Simulation summary

At the RPBE level, monoclinic Mn₂Rh₂SbBi₃ (space group Pm, monoclinic) shows an average DOS within approximately ±0.4 eV of the Fermi level of 0.514 states/eV per atom and a max. atomic spin moment ms of 3.748 μ_B.
At the r2SCAN level, PdNi3GeSi (space group Pmma) (at 3 GPa) shows an average DOS within approximately ±0.4 eV of the Fermi level of 0.523 states/eV per atom.
At the PBE level, orthorhombic VMn₃O₈ (space group Pmmm, orthorhombic) (ε_biax = +1.5% in the (010) plane, all other strains zero) (remark: doubtful) shows an average DOS within approximately ±0.4 eV of the Fermi level of 0.252 states/eV per atom, a spin polarization near the Fermi level of 36.08 %, a max. atomic spin moment ms of 2.475 μ_B, an energy difference ΔE with respect to the unstrained lattice of 7.054 meV per atom and an average in-plane stress (tensile positive) of 7.731 GPa.
According to PW91, monoclinic Hf₂WTiO₈ (space group Pm, monoclinic) ((001) in-plane biaxial strain of -1.6%) has an average DOS within approximately ±0.4 eV of the Fermi level of 0.342 states/eV per atom, a spin polarization near the Fermi level of 19.95 % and a max. atomic spin moment ms of 0.238 μ_B.
At the SCAN level, monoclinic PtIrSi₂ (space group Pm, monoclinic) (cell parameters taken from PtNiSi₂) shows an average DOS within approximately ±0.4 eV of the Fermi level of 0.142 states/eV per atom.
At the PBEsol level, monoclinic ordered PdSi₀.₂₅Ge₀.₇₅ (space group P2₁/m, monoclinic) (external pressure of 6 GPa) shows an average DOS within approximately ±0.4 eV of the Fermi level of 0.266 states/eV per atom.
According to RPBE, tetragonal CoNiSi₄ (space group P4/nmm, tetragonal) (+1.8% shear, axes [001] and [100]) has an average DOS within approximately ±0.4 eV of the Fermi level of 0.224 states/eV per atom, an energy difference ΔE with respect to the unstrained lattice of 1.327 meV per atom and a tangential stress of 1.750 GPa.
According to r2SCAN, trigonal Hf₈Mo₄CN₃ (space group P3̄m1, trigonal) has an average DOS within approximately ±0.4 eV of the Fermi level of 0.808 states/eV per atom.
According to RPBE+U, orthorhombic ordered NbZr₀.₅Ti₀.₅O₄ (space group Pmm2, orthorhombic) has an average DOS within approximately ±0.4 eV of the Fermi level of 0.450 states/eV per atom, a spin polarization near the Fermi level of 13.81 % and a max. atomic spin moment ms of 0.814 μ_B.
At the TPSS level, orthorhombic TaVO₄ (space group Cmmm, orthorhombic) (NM calculation) (remark: doubtful) shows an average DOS within approximately ±0.4 eV of the Fermi level of 0.880 states/eV per atom.
At the PBEsol level, tetragonal ordered Co₂Sb₀.₇₅As₀.₂₅ (space group P4mm, tetragonal) shows an average DOS within approximately ±0.4 eV of the Fermi level of 1.359 states/eV per atom, a spin polarization near the Fermi level of -38.69 % and a max. atomic spin moment ms of 1.135 μ_B.
At the PBEsol level, tetragonal PdPt₂Ni₃Si₆ (space group P4mm, tetragonal) shows an average DOS within approximately ±0.4 eV of the Fermi level of 0.270 states/eV per atom.
According to r2SCAN, tetragonal LuBa₂Cu₃O₆ (space group P4/mmm, tetragonal) ((110) in-plane biaxial strain of +1%) has an average DOS within approximately ±0.4 eV of the Fermi level of 0.389 states/eV per atom, an energy difference ΔE with respect to the unstrained lattice of 1.826 meV per atom and an average in-plane stress (tensile positive) of 1.863 GPa.
At the RPBE level, trigonal TiCrN₂ (space group P3̄m1, trigonal) shows an average DOS within approximately ±0.4 eV of the Fermi level of 0.510 states/eV per atom, a spin polarization near the Fermi level of 29.33 % and a max. atomic spin moment ms of 2.516 μ_B.
According to r2SCAN, trigonal NbWAl₁₀ (space group P312, trigonal) ((0001) in-plane biaxial strain of +3%) has an average DOS within approximately ±0.4 eV of the Fermi level of 0.287 states/eV per atom, an energy difference ΔE with respect to the unstrained lattice of 21.67 meV per atom and an average in-plane stress (tensile positive) of 6.957 GPa.
At the PBE level, monoclinic ordered SnS₁.₂₅Se₀.₂₅Te₀.₅ (space group Cm, monoclinic) (ε_biax = +4.5% in the (010) plane, all other strains zero) (remark: doubtful: the average over energy may be far from the value at the Fermi level itself, and can even change the other way) shows an average DOS within approximately ±0.4 eV of the Fermi level of 0.204 states/eV per atom.
At the PBE level, Hf2ZrNbS8 (space group P-4m2) (remark: doubtful) shows an average DOS within approximately ±0.4 eV of the Fermi level of 0.322 states/eV per atom.
At the LDA level, trigonal Ga₂B₄N₅As (space group P3m1, trigonal) (remark: doubtful: the k-mesh, or the interpolation on it, may be too coarse) shows an average DOS within approximately ±0.4 eV of the Fermi level of 0.185 states/eV per atom.
At the PW91+U level, cubic Ca₃NbO₄ (space group Pm3̄m, cubic) (remark: doubtful) shows an average DOS within approximately ±0.4 eV of the Fermi level of 0.389 states/eV per atom.
At the WC level, orthorhombic Ta₅WC₆ (space group Cmmm, orthorhombic) shows an average DOS within approximately ±0.4 eV of the Fermi level of 0.338 states/eV per atom.
At the PBE level, trigonal Zr₅NbC₃N₃ (space group P3m1, trigonal) shows an average DOS within approximately ±0.4 eV of the Fermi level of 0.281 states/eV per atom.
According to PBE, monoclinic HfW₃Mo₂N₆ (space group C2/m, monoclinic) (external pressure of 2 GPa) has an average DOS within approximately ±0.4 eV of the Fermi level of 0.375 states/eV per atom.
According to PBEsol, hexagonal Co₂PtNiAs₂ (space group P6̄2m, hexagonal) (remark: doubtful) has an average DOS within approximately ±0.4 eV of the Fermi level of 0.731 states/eV per atom.
At the PBEsol level, RuNbN2 (space group P2/m) shows an average DOS within approximately ±0.4 eV of the Fermi level of 0.409 states/eV per atom.